Simulation summary

Ti atom dissolved interstitially in amorphous HfSiO$_{4}$, charge +2, Fermi level at mid-gap, mean over cells' lowest sites
functional: DD-PBE0 on r²SCAN geometries
remark: not checked against measurements; a learned potential made the glass; this method may prefer other sites
solution energy (against a free Ti atom): -6.56 eV

clean CoSi$_{2}$(111) (Si-Co-Si trilayer at the surface) after uptake of 0.9 Br/nm², 1.10 nm² cell
functional: r²SCAN+rVV10
remark: from a provisional projection
mean ICOHP of the intact back bonds to Si before the modification (surface Co bonded to 1 Br of the added atoms): -2.06 eV
mean ICOHP of the intact back bonds to Si after the modification (surface Co bonded to 1 Br of the added atoms): -1.81 eV